Formula	Space group	Functional	Bulk modulus K [GPa]
MnAl2TeO8	Cmmm	r2SCAN+U	220
Ti3NbRu4	#47	r2SCAN	236
YbIr2	Fd-3m	r2SCAN	205
C12H10CoKN10	#15	r2SCAN+rVV10	20
FeZn2	#141	r2SCAN	124
La3PdGa5O14	#150	r2SCAN	142
LiMgN	Pnma	r2SCAN	104
SrPt4Ga2Al	#166	r2SCAN	109
Mg2Pd2In	#127	r2SCAN	87
Zr10Si3Sb3	P-62m	r2SCAN	121
TiCoNiCu	#47	r2SCAN	204
MnAu2	#139	r2SCAN	131